Simulation summary

Crystal, Space group, Case, experiment, Functional, Remark, Result
TiNiGe, Pnma, "(001) surface, 10.6 Å film", -, GGA-PBEsol, -, E_surf 2.62 J m⁻²
Ge3Si3N8, No. 166, -, -, GGA-PBE, -, cell parameter a 5.696 Å; c lattice constant 13.95 Å
Cu3In2AlO6, No. 12, -, -, B3LYP+D3(BJ), -, calculated maximum gap around the Fermi energy 2.458 eV; calculated electronic gap between occupied and empty levels 2.458 eV
Te, C2, -, Te (P3121): bulk modulus 23 GPa (measurement temperature between 1 and 300 K), LDA, -, K_0 39 GPa
NbMoSe3Te, No. 156, "As_Se (site 1 of 3), 1 in 12", -, r²SCAN+D3(BJ), "doubtful: the cells may differ in a second way, such as a distortion that only some of them made, so their differences needn't come from the stated change", ΔE_sub 1.25 eV
InSb3Se2Te4, No. 6, "free-standing 2D crystal, 2 layers", -, PBE+D3(BJ), -, ⟨d_NN⟩ 2.916 Å; thickness between the outermost atoms 16.93 Å; avg. interlayer spacing 9.712 Å
NaLiTa2O6, No. 146, -, -, SCAN, doubtful: it includes the strain energy of another functional's geometry, mixing enthalpy with respect to R3c LiTaO3 and R3c NaTaO3 17.4 meV per atom
WMoSe4, C2/m, "Bi substituting for Mo, 1 in 4", -, GGA-PBE, doubtful, total spin magnetic moment of the cell 0.000 μ_B; maximum site-projected spin moment 0.000 μ_B
SnGeSi4O12, C222, -, -, r²SCAN, -, electron effective mass 0.80 mₑ
Mg3STe2(11-20) surface, No. 164, 8.0 Å film, -, HSE, -, CBM depth below vacuum 3.50 eV
Sr2Pt2Cd, Immm, "(100) surface, 9.1 Å film", -, GGA-PBEsol, doubtful, average DOS within approximately ±0.2 eV of the Fermi level 0.446 states/eV per atom
Ru2GeSi, No. 123, -, -, GGA-PBEsol, -, K_0 255 GPa
Pd2Ni3(001) surface, No. 71, 19.9 Å film, -, GGA-PBEsol, -, magnetic moment per atom 0.56 μB/atom
Hf4CN3, No. 12, -, -, r²SCAN, -, average DOS within approximately ±0.2 eV of the Fermi level 0.253 states/eV per atom
WMo3, No. 123, "V_Mo⁰ (next to 4 Mo and 4 W), 32-atom cell", -, GGA-PBEsol, -, average DOS within approximately ±0.4 eV of the Fermi level 0.570 states/eV per atom
W2MoSi6, -, "(100) film, about 12 Å thick ({112} on the underlying tetragonal axes), with Ge for the outermost Si", -, GGA-PBE, -, calculated E_gap 0.00 eV
SnSi2CGe2, No. 44, -, -, MACE-MPA-0 (machine-learned potential), doubtful: it relaxed to a cell whose proportions differ from the given one's by over 8%, softest optical mode frequency at q = 0 (negative if unstable) 64.68 1/cm
PtCu3, No. 12, -, -, GGA-PBEsol, -, closest atom–atom distance 2.529 Å
Ga2TeSe, R3m, "sheet, 3 layers", -, PBE+D3(BJ), -, ⟨d_NN⟩ 2.512 Å; thickness between the outermost atoms 21.11 Å; avg. interlayer spacing 8.111 Å
Li2NbSbO6, R-3, "neutral O vacancy, 40-atom cell", -, GGA-PBE, "doubtful: the cells may differ in a second way, such as a distortion that only some of them made, so their differences needn't come from the stated change", average displacement of first-nearest-neighbor atoms away from the defect site 0.052 Å; maximum atomic displacement in the host lattice 1.026 Å
LaCuOSe(100) surface, No. 129, 4.1 Å film, -, rVV10, doubtful: it includes the strain energy of another functional's geometry, E_surf 0.82 J m⁻²
SnSi3CGe3, No. 8, -, -, GGA-PBEsol, without LO-TO splitting, highest optical phonon frequency at Γ 704 1/cm
normal spinel Mg2TiO4, -, "Mg_Ti⁰, 28-atom cell", -, r²SCAN, -, total spin magnetic moment of the cell 2 μ_B; maximum site-projected spin moment 0.391 μ_B
HfCoNiSi2(100) surface, No. 129, 5.5 Å film, -, r²SCAN, -, E_surf 2.62 J m⁻²